DFT results

formula  symmetry  theory  result
Cd1 Cr4 Mn1 Se8  F-43m  r²SCAN  theoretical min. direct gap 1.12 eV
Al2 K1 Se4 Tl1  I422  r2SCAN+rVV10  formation energy from the elements -1.1 eV atom⁻¹